Simulation summary

Crystal & Functional & Remark & Result \\
\hline
rhombohedral AlF3 (10-11) deposited on rhombohedral Ga2O3 (0001) & r²SCAN+rVV10 with HSE06 band edges & - & valence band offset of AlF3 with respect to Ga2O3 -2.50 eV; conduction band offset of AlF3 with respect to Ga2O3 3.61 eV \\
tetragonal BaTe2 (101) deposited on cubic SrO (100), fit 2 & r²SCAN+rVV10 with HSE06 band edges & - & valence band offset of BaTe2 with respect to SrO 2.36 eV; conduction band offset of BaTe2 with respect to SrO -1.34 eV \\
R-3m AgInO2(01-12) on P41212 TeO2(101) & r²SCAN+rVV10 with HSE06 band edges & - & valence band offset of AgInO2 with respect to TeO2 1.29 eV; conduction band offset of AgInO2 with respect to TeO2 -1.22 eV \\
hexagonal Sr3GaN3 (0001) deposited on tetragonal ZrO2 (101) & r²SCAN+rVV10 with HSE06 band edges & - & valence band offset of Sr3GaN3 with respect to ZrO2 1.70 eV; conduction band offset of Sr3GaN3 with respect to ZrO2 -2.57 eV \\
orthorhombic Ca2SnO4 (101) deposited on cubic Rb2O (110) & r²SCAN+rVV10 with HSE06 band edges & - & valence band offset of Ca2SnO4 with respect to Rb2O -2.09 eV; conduction band offset of Ca2SnO4 with respect to Rb2O -0.366 eV \\
orthorhombic BaMgF4 (010) deposited on cubic BaZrO3 (100), fit 2 & r²SCAN+rVV10 with HSE06 band edges & - & valence band offset of BaMgF4 with respect to BaZrO3 -3.43 eV; conduction band offset of BaMgF4 with respect to BaZrO3 1.35 eV \\
P42/mnm SnO2(100) on Fm-3m SrF2(110) & r²SCAN+rVV10 with HSE06 band edges & - & valence band offset of SnO2 with respect to SrF2 1.65 eV; conduction band offset of SnO2 with respect to SrF2 -4.57 eV \\
cubic SrO (100) deposited on orthorhombic Sr3Sn2O7 (100) & r²SCAN+rVV10 with HSE06 band edges & - & valence band offset of SrO with respect to Sr3Sn2O7 0.347 eV; conduction band offset of SrO with respect to Sr3Sn2O7 0.992 eV \\
monoclinic As2Te3 (001) deposited on rhombohedral KDyS2 (10-11) & r²SCAN+rVV10 with HSE06 band edges & 4f levels left out & valence band offset of As2Te3 with respect to KDyS2 1.26 eV; conduction band offset of As2Te3 with respect to KDyS2 -1.24 eV \\
orthorhombic La3TaO7 (110) deposited on cubic GaAs (111)B & r²SCAN+rVV10 with HSE06 band edges & - & valence band offset of La3TaO7 with respect to GaAs -2.94 eV; conduction band offset of La3TaO7 with respect to GaAs 0.684 eV \\
I-42m Cu2ZnGeS4(001) on P4/nmm SnO(001) & r²SCAN+rVV10 with HSE06 band edges & - & valence band offset of Cu2ZnGeS4 with respect to SnO -0.368 eV; conduction band offset of Cu2ZnGeS4 with respect to SnO 1.05 eV \\
Pnma Sb2Se3(100) on Pm-3m CsPbF3(110) & r²SCAN+rVV10 with HSE06 band edges & - & valence band offset of Sb2Se3 with respect to CsPbF3 -0.546 eV; conduction band offset of Sb2Se3 with respect to CsPbF3 -1.97 eV \\
F-43m GaAs(110) on Fm-3m MgSe(100) & r²SCAN+rVV10 with HSE06 band edges & - & valence band offset of GaAs with respect to MgSe 1.32 eV; conduction band offset of GaAs with respect to MgSe 0.0848 eV \\
F-43m TaRuSb(110) on Pm-3m RbMnF3(110), fit 2 & r²SCAN+rVV10 with HSE06 band edges & - & valence band offset of TaRuSb with respect to RbMnF3 2.80 eV; conduction band offset of TaRuSb with respect to RbMnF3 -1.44 eV \\
rhombohedral LaSb5O12 (10-14) deposited on orthorhombic GeS (001) & r²SCAN+rVV10 with HSE06 band edges & - & valence band offset of LaSb5O12 with respect to GeS -3.11 eV; conduction band offset of LaSb5O12 with respect to GeS -0.0942 eV \\
I4/mmm KrF2(101) on R-3m KNdS2(10-14) & r²SCAN+rVV10 with HSE06 band edges & 4f levels left out & valence band offset of KrF2 with respect to KNdS2 -2.38 eV; conduction band offset of KrF2 with respect to KNdS2 -0.809 eV \\
cubic ZnSe (100) deposited on monoclinic CaAl4O7 (100) & r²SCAN+rVV10 with HSE06 band edges & - & valence band offset of ZnSe with respect to CaAl4O7 2.50 eV; conduction band offset of ZnSe with respect to CaAl4O7 -1.04 eV \\
rhombohedral Sb2Te3 (0001) deposited on rhombohedral Bi2Te3 (0001) & r²SCAN+rVV10 with HSE06 band edges & - & valence band offset of Sb2Te3 with respect to Bi2Te3 0.513 eV; conduction band offset of Sb2Te3 with respect to Bi2Te3 0.463 eV \\
GaSe (0001) (P6_3/mmc) deposited on cubic BaS (100) & r²SCAN+rVV10 with HSE06 band edges & - & valence band offset of GaSe with respect to BaS -0.264 eV; conduction band offset of GaSe with respect to BaS -1.54 eV \\
cubic CdTe (111)A deposited on trigonal GaPO4 (0001), fit 2 & r²SCAN+rVV10 with HSE06 band edges & - & valence band offset of CdTe with respect to GaPO4 2.99 eV; conduction band offset of CdTe with respect to GaPO4 -2.43 eV \\
orthorhombic Sc2Se3 (001) deposited on tetragonal Cu2S (100) & r²SCAN+rVV10 with HSE06 band edges & - & valence band offset of Sc2Se3 with respect to Cu2S -0.221 eV; conduction band offset of Sc2Se3 with respect to Cu2S -0.289 eV \\
cubic CdSe (100) deposited on orthorhombic OsAs2 (101) & r²SCAN+rVV10 with HSE06 band edges & - & valence band offset of CdSe with respect to OsAs2 -0.757 eV; conduction band offset of CdSe with respect to OsAs2 -0.621 eV \\
tetragonal Cu2CdSiTe4 (110) deposited on hexagonal WSe2 (0001) & r²SCAN+rVV10 with HSE06 band edges & - & valence band offset of Cu2CdSiTe4 with respect to WSe2 0.372 eV; conduction band offset of Cu2CdSiTe4 with respect to WSe2 0.0963 eV \\
cubic RbBr (100) deposited on cubic GaP (100) & r²SCAN+rVV10 with HSE06 band edges & - & valence band offset of RbBr with respect to GaP -2.39 eV; conduction band offset of RbBr with respect to GaP 0.758 eV \\